First-principles data

Q: What does DFT-r2SCAN give for Ca3Pt7Si4 [C2/m] (remark: metallic, and in good metals electrons carry most of the heat)?
A: The B/G is 2.27, the longitudinal elastic wave velocity (vl) is 4.42 km/s, the shear wave velocity is 2.33 km/s, the average elastic wave velocity vm is 2.60 km/s, the Debye temperature is 302 K and the lower limit of lattice thermal conductivity is 0.76 W m-1 K-1.

Task: estimate the DFT-r2SCAN result for Ti6GaSi [P-6m2] (remark: metallic, and in good metals electrons carry most of the heat).
Answer: B/G 3.44, longitudinal elastic wave velocity (vl) 6.05 km/s, shear wave velocity 2.77 km/s, average elastic wave velocity vm 3.12 km/s, Debye temperature 370 K and lower limit of lattice thermal conductivity 1.0 W m-1 K-1

Q: What does DFT-r2SCAN give for ZrNiPt2 [P4/mmm] (remark: metallic, and in good metals electrons carry most of the heat)?
A: The B/G is 2.19, the longitudinal elastic wave velocity (vl) is 4.93 km/s, the shear wave velocity is 2.63 km/s, the average elastic wave velocity vm is 2.94 km/s, the Debye temperature is 353 K and the lower limit of lattice thermal conductivity is 0.92 W m-1 K-1.

Task: estimate the DFT-r2SCAN result for Ca2MgPt3Ga4 [P-4m2] (remark: metallic, and in good metals electrons carry most of the heat).
Answer: B/G 4.31, longitudinal elastic wave velocity (vl) 3.85 km/s, shear wave velocity 1.62 km/s, average elastic wave velocity vm 1.83 km/s, Debye temperature 203 K and lower limit of lattice thermal conductivity 0.55 W m-1 K-1

Q: What does DFT-r2SCAN give for Fe2MnSn [I4mm] (remark: metallic, and in good metals electrons carry most of the heat)?
A: The B/G is 2.36, the longitudinal elastic wave velocity (vl) is 4.67 km/s, the shear wave velocity is 2.43 km/s, the average elastic wave velocity vm is 2.72 km/s, the Debye temperature is 331 K and the lower limit of lattice thermal conductivity is 0.89 W m-1 K-1.

Task: estimate the DFT-r2SCAN result for TiV6Mn2 [C2/m] (remark: metallic, and in good metals electrons carry most of the heat).
Answer: B/G 3.18, longitudinal elastic wave velocity (vl) 6.61 km/s, shear wave velocity 3.11 km/s, average elastic wave velocity vm 3.50 km/s, Debye temperature 445 K and lower limit of lattice thermal conductivity 1.3 W m-1 K-1

Q: What does DFT-r2SCAN give for AlTa3S6 [P63/mcm]?
A: The B/G is 1.48, the longitudinal elastic wave velocity (vl) is 5.31 km/s, the shear wave velocity is 3.17 km/s, the average elastic wave velocity vm is 3.51 km/s, the Debye temperature is 403 K and the lower limit of lattice thermal conductivity is 0.97 W m-1 K-1.

Task: estimate the r2SCAN+rVV10 result for ordered SrSe0.25S0.75 [C2/m].
Answer: B/G 1.51, longitudinal elastic wave velocity (vl) 5.02 km/s, shear wave velocity 2.98 km/s, average elastic wave velocity vm 3.30 km/s, Debye temperature 324 K and lower limit of lattice thermal conductivity 0.66 W m-1 K-1

Task: estimate the DFT-r2SCAN result for Hf2AlB2 [Cmmm] (remark: metallic, and in good metals electrons carry most of the heat).
Answer: B/G 1.30, longitudinal elastic wave velocity (vl) 5.88 km/s, shear wave velocity 3.62 km/s, average elastic wave velocity vm 4.00 km/s, Debye temperature 504 K and lower limit of lattice thermal conductivity 1.3 W m-1 K-1

Task: estimate the DFT-r2SCAN result for γ-Na2ZrF6.
Answer: B/G 2.09, longitudinal elastic wave velocity (vl) 4.65 km/s, shear wave velocity 2.51 km/s, average elastic wave velocity vm 2.80 km/s, Debye temperature 354 K and lower limit of lattice thermal conductivity 0.97 W m-1 K-1

Task: estimate the DFT-r2SCAN result for LaPtGeSi [Cmcm] (remark: metallic, and in good metals electrons carry most of the heat).
Answer: B/G 2.01, longitudinal elastic wave velocity (vl) 4.63 km/s, shear wave velocity 2.53 km/s, average elastic wave velocity vm 2.82 km/s, Debye temperature 308 K and lower limit of lattice thermal conductivity 0.72 W m-1 K-1

Q: What does DFT-r2SCAN give for Sr4Pd3Au [Pmm2] (remark: metallic, and in good metals electrons carry most of the heat)?
A: The B/G is 2.10, the longitudinal elastic wave velocity (vl) is 3.30 km/s, the shear wave velocity is 1.78 km/s, the average elastic wave velocity vm is 1.99 km/s, the Debye temperature is 195 K and the lower limit of lattice thermal conductivity is 0.42 W m-1 K-1.